Simulation summary

At the HSE06 level, a regular Si-Si bond with added O near the SiO<sub>2</sub>/Si(001) interface (model 3) (1.6 Å from interface 1 on the Si side) (remark: one site in one model; one charge is only metastable; this method missed its lab check) shows an ε(+1/0) − E<sub>VBM</sub>, Si of -1.24 eV.
According to r2SCAN, nitrogen vacancy near the Si<sub>4</sub>O<sub>5</sub>N<sub>2</sub>/Si(001) interface (1.0 Å from interface 2 in a-Si<sub>4</sub>O<sub>5</sub>N<sub>2</sub>, coordinated by 3 Si) (remark: one site in one model; the defect moves or rebonds away from this site; the same calculation in HSE06 missed its lab check) has an ε(+1/0) − E<sub>VBM</sub>, Si of 0.21 eV.
At the HISS level, O_i near the interfaces of the HfO<sub>2</sub>/SiO<sub>2</sub>/Si(001) stack (0.6 Å into Si from interface 1, upper Si(001)/SiO<sub>2</sub> interface, 2 Si bonds at q = 0, 2 Si bonds at q = -2) (remark: one site in one model; a metastable level in HSE06; the same calculation in HSE06 missed its lab check) shows an ε(-1/-2) − E<sub>VBM</sub>, Si of 1.12 eV.
At the HISS level, interstitial H near the Si<sub>3</sub>N<sub>4</sub>/Si(001) interface (0.3 Å from interface 2 into the Si, q = +1: bonded to 1 N, q = -1: bonded to 1 Si) (remark: one site in one model; the same calculation in HSE06 missed its lab check) shows an ε(+1/-1) − E<sub>VBM</sub>, Si of 0.76 eV.